{"formula": "t-HfO2", "case": "arsenic dopant on an oxygen site", "xc": "r²SCAN", "shortest As–Hf bond length, q = -1 [Å]": 2.44, "As off-site displacement, q = -1 [Å]": 0.41}